DFT results

We ran r2SCAN+U on triclinic SrMnCrThO6 in P-1, no. 2 and found that its largest atomic magnetic moment is 3.28 μ_B, its net magnetization is 0.00 T and its energy gain of the FM state over the most stable alternative spin configuration is -25.1 meV per magnetic atom.
We ran DFT-r2SCAN on tetragonal BaAcCu2O5 in P4/mmm, no. 123 (remark: the magnetic order is undecided) and found that its largest atomic magnetic moment is 0.30 μ_B, its net magnetization is 0.00 T, its absolute value of the spin polarization at EF is 0.0 % and its energy gain of the FM state over the most stable alternative spin configuration is -2 meV per magnetic atom.